Computed values

crystal & space group & case & functional & remark & result \\
\hline
Mg hopping along the Rh/TiN coincidence interface (Rh(111) ∥ TiN(111), Ti-terminated) & - & 16:13 surface unit cells, twist angle 13.9°, in-plane strain in TiN of -0.4% and -0.4% & RPBE & the same calculation in r2SCAN missed its lab check; an idealized interface; metastable, as the host can rebuild around the defect & E$_{m}$ of the substitutional Mg–Rh vacancy pair along [$\bar{1}$01] 1.66 eV; E$_{m}$ of the substitutional Mg–Rh vacancy pair along [1$\bar{2}$1] 1.66 eV \\
Si etch reaction in which HF$_{2}$⁻(aq) accompanied by NH$_{4}$⁺(aq) cleaves the Si-Si bond of the model cluster SiH(OH)$_{2}$-SiH$_{3}$ & - & 3 additional explicit water molecules, 1 M preassociated etchant, associative pathway & ωB97M-V/SMD//B3LYP-D4 & this method missed its lab check; in ωB97M-V/SMD it lies below a neighboring minimum, so is no barrier from that side & ΔG(TS3, 3 H transfers) vs. separated reactants at 25 °C 37.6 kJ/mol \\
reaction C2H5* → C2H4* + H* on Al-terminated Al3Ta(110) precovered with 4.3 C2H5 per nm² & - & in-plane cell area 1.4 nm² & rev-vdW-DF2 & not checked against measurements & Δ$_{r}$E for separately adsorbed species 0.38 eV \\
pseudomorphic Al0.25Ga0.75N on GaN(0001) & - & N atom (bonded to 1 Al at 1.90 Å and 3 Ga at 1.95 to 1.96 Å; 3.2 Å from the defect's centre; 1.0 Å into the Al0.25Ga0.75N from the interface at the Ga face (0001) of GaN) at an N vacancy (charge 0; spin moment 1 μB; 1.0 Å into the Al0.25Ga0.75N from the interface at the Ga face (0001) of GaN) in a stack & r2SCAN ΔSCF on HSE06 geometries & atoms' shifts narrowly missed their lab check; one small model of the interface; the alloy is an ordered stand-in; the mean of any spin-split line & N 1s chemical shift relative to the same atom in the absence of the defect -0.16 eV \\
β-Ga2O3 & C2/m & vacancy of Ga next to interstitial H, on the Ga site with 4 O neighbours at a mean 1.84 Å, net spin 2 μB at charge +2 and 1 μB at charge +1 & HISS & the same atoms are lower as another defect; such values missed their lab check & vertical transition energy for radiative electron capture, initial charge state +2 0.89 eV \\
the aqueous oxidation of the Si-H bond of SiH(CH3)2-H (a cluster model of hydrogen-rich SiC or SiCO) by peracetic acid & - & 3 further explicit waters, etchant at 1 mol/L, one-step oxidation & ωB97M-V/C-PCM//B3LYP-D4 & this method missed its lab check; the change with temperature is unreliable; B3LYP-D4 and ωB97M-V disagree, so the saddle may be misplaced; probably too high, as this functional overestimates saddles with a long O-O bond & log10 of the per-bond transition state theory rate in s⁻¹ at 80 °C in 1 M etchant -9.7 \\
sandwich of non-crystalline SiO$_{2}$ between TiN(001) slabs (oxygen content raised by 1.7 atoms per nm²) & - & Si atom (bonded to 4 O at 1.58 to 1.69 Å; bonded to the added O; 2.8 Å into the amorphous SiO2 from the electrode's outer plane) at interstitial O (1.8 Å into the amorphous SiO2 from the electrode's outer plane) in a stack & PBEsol ΔSCF on r2SCAN geometries & atoms' shifts narrowly missed their lab check; one small model of the interface; the shift's zero is unsure by a few tenths of an eV; the frozen core made Si's shifts 12% too large in test molecules & Si 2p core-level shift relative to the mean binding energy 3 to 5.5 Å from the metal in defect-free amorphous SiO$_{2}$ -0.60 eV; Si 2p core-level shift in the initial-state approximation, referenced to the average over sites 3–5.5 Å from the metal in defect-free a-SiO$_{2}$ -0.38 eV; final-state (screening) contribution to the Si 2p binding-energy shift with respect to the mean peak position 3–5.5 Å from the metal in amorphous SiO$_{2}$ without the defect -0.22 eV \\
an SnS-type monolayer of GeS & - & at -4% biaxial strain, in a form that is relaxed from a start with the two planes slid opposite ways, and the metals close together between the chalcogens, on the polar form's lattice & r2SCAN+rVV10 & not checked against measurements; the gap closes away from the polar form, so it's sensitive to the k-mesh & total energy with respect to the polar structure 80.26 meV per 4-atom cell \\
reaction of SnF$_{3}$–OSn(OH)$_{3}$ (model compound for SnO$_{2}$) with HF and the H$_{3}$O⁺ ion that cleaves the Sn–O linkage in water & - & pathway with the new ligand coordinating to the metal first, 3 additional explicit waters, preformed etchant complex at 1 mol/L & ωB97M-V/SMD//B3LYP-D4 & this method missed its lab check; includes the metal's uptake of water; the metal may hold too few waters; forms with a further bridge, which can be much lower, were left out & Gibbs free energy of the reactant complex relative to the separated reactants at 25 °C -171.2 kJ/mol; G(TS1) − G(separated reactants) for Sn–F bond formation with H transfer at 25 °C -118.5 kJ/mol; ΔG(separated reactants → intermediate) at 25 °C, with the bond still intact and a new ligand other than water on the metal -198.7 kJ/mol; ΔG$_{TS2}$ relative to the free reactants (Sn-O breaking, T = 25 °C) -138.4 kJ/mol \\
bare (1$\bar{1}$02)-oriented α-Al$_{2}$O$_{3}$ substrate & - & ordered monolayer of the phosphonic acid C18H39O3P (R-PO(OH)2 → RPO3H* + H*, R = octadecyl, H* on a surface anion) & rev-vdW-DF2 & not checked against measurements; a small difference, which magnifies errors; at one density or more, protons moved, so the layer isn't quite the equation's product & ΔE per added molecule (2.74 → 4.11 molecules/nm², ΔE < 0 favorable) -5.7 eV \\
a free-standing (101) film of 6 cation layers cut from tetragonal (P42/nmc) HfO2 & - & indexed on a 3.6 × 3.6 × 5.2 Å cell, with 2 H2O taken up on each face, doped with 2 N for O and 1 O vacancy per 45 Å² cell, dopants in the second cation layer at the face with the lower vacuum level before doping & LDA on r2SCAN+rVV10 geometries & the same calculation in r2SCAN+rVV10 missed its lab check; includes the doped film's leaving its phase & dopant segregation energy ΔE$_{seg}$ from the middle of the film (negative when favoured) 0.024 eV per N \\
bare W(110) slab & - & surface W atom (bonded to 10 W, and to O of the adsorbate; level with the adsorbate-free surface's top heavy atom; one of 2 alike) beside the adsorbed product of the step OH* → O* + H* (earlier: OH is adsorbed alone), surface concentration Γ = 0.88 nm⁻² & r2SCAN+rVV10 & the product may have lower forms & smallest bond length d(W–W) 2.68 Å; length of the longest tungsten–tungsten bond 3.17 Å; bond length between surface W and adsorbate O 2.02 Å \\
GaN & - & Ta$_\text{i}$ defect, defect charge +3, conc. 1E20 cm-3, w/o free-carrier scattering, directional avg. & r2SCAN + T-matrix and Boltzmann transport & this method missed its lab check on dopants that give free carriers; the defect's scattering is probably a little low & lattice contribution to the thermal conductivity at 200 K 60.1 W m-1 K-1; lattice contribution to the thermal conductivity at 400 K 41.5 W m-1 K-1; lattice contribution to the thermal conductivity at 600 K 33.9 W m-1 K-1 \\
CH$_{3}$CC* → CH$_{2}$CC* + H* on η2-CuAl(001) (Al/Cu-terminated, axis convention b < c < a) & - & - & harmonic transition-state theory on rev-vdW-DF2 & this method missed its lab check on barriers & log₁₀ of the forward rate constant k$_{f}$ (s⁻¹) at 200 °C -1.3; log₁₀ of the forward rate constant k$_{f}$ (s⁻¹) at 300 °C 0.9; log₁₀ of the forward rate constant k$_{f}$ (s⁻¹) at 400 °C 2.4; log₁₀(k_−1/s⁻¹), reverse step, per site with θ = 1 for each reacting adsorbate, T = 300 °C 1.8 \\
indium gallium oxide (amorphous, 1 In per 5 Ga) & - & Ga atom (bonded to 5 O and 1 H; to 6 O without the defect; 2.19 Å from the defect) at an O vacancy holding one H (charge -1; as H on metal; the missing O was bonded to 3 Ga; nearest metals Ga at 2.0 Å, Ga at 2.2 Å, Ga at 2.2 Å, Ga at 3.4 Å and In at 3.5 Å) & LAK on r2SCAN geometries & such values missed their lab check; a learned potential made the glass; it may ionize in a larger cell; metals trap two of the electrons, and in HSE06 such forms are almost never as stable as charge +1 & ⁷¹Ga quadrupolar coupling constant C_Q -15.1 MHz \\
reaction Ni(Me-amd)* → Ni* + Me-amd* on Ni/Si-terminated NiSi(010) (axes b < a < c) & - & Me-amd: N,N'-dimethylacetamidinate & r2SCAN+rVV10//rev-vdW-DF2 & this method puts whole depositions too far uphill & Δ$_{r}$E for separately adsorbed species -0.26 eV \\
single W adatom at a close-packed step on vicinal Al(100) & - & - & RPBE & the same calculation in r2SCAN+rVV10 missed its lab check on barriers; a lower site may have been missed; the adatom is metastable, as it's lower once it enters or rearranges the surface; it may sink or react before it hops & E$_{a}$ for hopping along the step foot 0.422 eV; energy barrier for an adatom at the upper step edge to hop down to the lower terrace 2.158 eV; step-descent barrier by exchange, from the upper step edge 0.003 eV \\
a Ge dangling bond (backed by three Si) near the interface of SiO2 on relaxed Si0.75Ge0.25(001) & - & 0.5 Å into the Si0.75Ge0.25 from interface 2, total charge 0, reaction: Ge• + HF → Ge-F + H & LC-ωPBE & one path at one site in one model; the released atom ends up bonded, not free; not checked against measurements & forward activation energy 1.45 eV \\
interstitial O in amorphous Ga-Zn oxide (Ga:Zn = 2:1) & - & at a site where it rests at charge 0 as a peroxide ion, with O bonded to Ga at 1.95 Å, Zn at 2.03 Å, Ga at 2.03 Å, and O bonded to Ga at 1.99 Å, Zn at 2.22 Å, Fermi level at the conduction band minimum, against ½O2 & DD-PBE0 & a learned potential made the glass; not checked against measurements, and a related check on crystals missed; one site in one model; includes a lasting rearrangement of the glass & defect formation energy E^f[X^q] for q = -2 -3.29 eV \\
Si(100)-p(2×2) (clean, buckled dimers) & - & I atom (bonded to Ti, and to Si of the surface; one of 3 alike) of intact adsorbed TiI4, surface concentration Γ = 0.85 nm⁻² & r2SCAN on r2SCAN+rVV10 geometries & at best metastable, as a reacted form is lower; less sure, as electrons probably drifted into a level that the hole pulls down & q$_{Bader}$(I) with the core hole (hole charge included) 0.05 e; Bader electron gain ΔN of the adsorbate in response to core ionization (overestimates the transferred charge) 0.32 \\
ZrN & Fm$\bar{3}$m & tensile axis [100], superimposed isotropic tension held at 2 GPa, remaining stresses relaxed, with the hydrostatically expanded crystal as the stress and strain reference & DFT-r2SCAN & past the first instability in r2SCAN & bond distance r_Zr–N (bond with the largest elongation, ε$_{tensile}$ = 10%) 2.529 Å; bond distance r_Zr–N (bond with the largest elongation, ε$_{tensile}$ = 12.5%) 2.586 Å; bond distance r_Zr–N (bond with the largest elongation, ε$_{tensile}$ = 15%) 2.644 Å \\
HfF4(100) & - & ligand transfer F* + SiCl3(CH3) → Cl* + SiFCl2(CH3), which hands Cl to a top Hf atom (originally bonded to 6 F), 1.52 nm² cell & transition-state theory on HSE06-D3(BJ)//r2SCAN+rVV10 & r2SCAN+rVV10 missed its lab check on barriers & log10 of the reaction rate per free site (s⁻¹) from the gas at 1 Torr and 150 °C -2.6; log10 of the reaction rate per free site (s⁻¹) from the gas at 1 Torr and 250 °C -2.2; log10 of the reaction rate per free site (s⁻¹) from the gas at 1 Torr and 350 °C -1.8; log10 of the first-order rate constant in s⁻¹ for reaction of the adsorbed reactant at 150 °C 1.7; log10 of the first-order rate constant in s⁻¹ for reaction of the adsorbed reactant at 250 °C 3.6; log10 of the first-order rate constant in s⁻¹ for reaction of the adsorbed reactant at 350 °C 4.9 \\
a shorted capacitor of polar (Pca21) Hf0.5Zr0.5O2 (001) between O-ended IrO2(100) electrodes & - & 8 cation planes thick, ordered alloy, rutile IrO2 strained to fit the film, abrupt single-domain model, polarization counted from cubic fluorite, with 1/2 O removed for each outermost cation at its top interface, polarized toward the top interface & LDA on r2SCAN+rVV10 geometries & not checked against measurements; an electrode reconstructed; the film became distorted at an interface; the reference film became distorted at an interface & change in electron barrier height at the top interface relative to the stoichiometric interface -0.02 eV \\
amorphous ZrO2 between TiN(001) electrodes with 5.2 more O per nm² & - & N atom (bonded to 6 Ti at 2.12 to 2.27 Å; 2.9 Å from the defect's centre; 2.2 Å into the electrode from the electrode's outer plane) at O on N's site (in the electrode's outer plane) in a stack & PBEsol ΔSCF on r2SCAN geometries & atoms' shifts narrowly missed their lab check; one small model of the interface & N 1s BE (vs. E$_{F}$, calibrated to one measured line) 397.19 eV; N 1s core-level shift (CLS) referenced to the mean binding energy within the electrode in the absence of the defect -0.30 eV; initial-state (IS) core-level shift ΔE$_{IS}$ of N 1s, with the mean binding energy inside the electrode of the defect-free system taken as zero -0.25 eV; ΔE$_{B}$(N 1s), final-state component, with zero at the mean line inside the electrode of the defect-free stack -0.05 eV \\
4H-SiC & P63mc & Si on C's site next to interstitial H, on the quasi-cubic site of C, net spin 0 μB at charge +1 and 1 μB at charge 0, in a metastable form at charge 0 & DFT-r2SCAN & one charge is never the lowest (negative U) & generalised configuration coordinate offset ΔQ between the +1 and 0 charge states 0.91 amu^½ Å; maximum atomic displacement between charge states +1 and 0 0.32 Å \\
the reactant complex of the gas-phase abstraction MoH2(EtCp)2 + OH → MoH(EtCp)2 + H2O & - & doublet & r2SCAN-D4//ωB97X-D3(BJ) & not checked against measurements & enthalpy minus the summed enthalpies of the isolated reactants, all at 298 K -156.8 kJ/mol \\
free-standing (100) film of body-centred-tetragonal AlN, space group P42/mnm, 6 cation layers thick & - & 3 H$_{2}$O adsorbed per side per 33 Å², (2×1) surface unit cell, indices of the 5.3 × 5.3 × 3.1 Å bulk cell & LDA on r2SCAN+rVV10 geometries & not checked against measurements & E$_{rel}$ (refs. bulk P63mc WZ and free H$_{2}$O, 0 K) -277.7 meV per cation; relative energy of the parent bulk structure with respect to wurtzite (P63mc) 81.2 meV per cation \\
amorphous Ga-Zn oxide (Ga:Zn = 1:2) & - & Zn atom (with a share of the trapped electrons; neighbours O at 2.03 and 2.05 Å; nearest metal Zn at 2.64 Å; 2.63 Å from the defect) at interstitial H (charge -1; as a hydroxyl; nearest metals Zn at 2.4 Å, Zn at 2.6 Å, Zn at 2.6 Å, Zn at 2.6 Å and Zn at 2.7 Å) & LAK ΔSCF on r2SCAN geometries & not checked against measurements; a learned potential made the glass; metals trap two of the electrons, and in HSE06 such forms are almost never as stable as charge +1; includes a lasting rearrangement of the glass; without the cell's charged background, about 0.2 eV higher per unit of positive charge & ΔBE(Zn 2p) relative to the Zn mean in the defect-free film 0.33 eV \\
a-InGaZnO (In:Ga:Zn = 1:1:4) & - & Zn atom (bonded to 4 O at 1.95 to 2.03 Å), pristine structure from quench run 6 & DFT-r2SCAN & such values missed their lab check; a learned potential made the glass & ⁶⁷Zn NQCC (C_Q) -5.8 MHz; electric field gradient asymmetry parameter 0.76 \\
the reaction CH3CH(CH3)OH* → CH3CH(CH2)OH* + H* on Ru(0001) precovered with 1.3 dmpd per nm² & - & 1.59 nm² cell, dmpd: 2,4-dimethylpentadienyl & harmonic transition-state theory on RPBE//rev-vdW-DF2 & may be too fast, as any rise to the separated fragments isn't counted; the reactant is unbound in this method, so this means little & log₁₀ of the forward rate constant k$_{f}$ (s⁻¹) at 200 °C 1.8; log₁₀ of the forward rate constant k$_{f}$ (s⁻¹) at 300 °C 3.6; log₁₀ of the forward rate constant k$_{f}$ (s⁻¹) at 400 °C 4.9 \\
GaAs & F-43m & interstitial O at the Ga core of the 30° Shockley partial, Burgers vector 1/6⟨112⟩, line along ⟨110⟩, glide plane (111), core structure: glide set, with its core atoms paired along the line, one defect per 16.0 Å of line & DFT-r2SCAN & - & nearest-neighbor distance of O in bulk, q = 0 1.75 Å; q_Löwdin(O), bulk, defect charge 0 -0.73 e; ΔV$_{rel}$ (bulk, q = 0) 13.2 Å3 \\
transition state of the gas-phase protolysis Pt(MeCp)(CH3)2I + HI → Pt(MeCp)(CH3)I2 + CH4 & - & step 1 of the 2-step singlet mechanism & ωB97X-D3(BJ) & - & platinum–carbon distance for the bond that the reaction cleaves 2.23 Å; Mayer bond order of the reaction's scissile Pt–C bond 0.62; hydrogen–iodine distance for the bond that the reaction cleaves 2.13 Å; Mayer bond order of the reaction's scissile H–I bond 0.47; distance between the Pt and I atoms that become bonded in the reaction 3.75 Å; bond order (Mayer) of the Pt–I bond formed on going from reactants to products 0.08 \\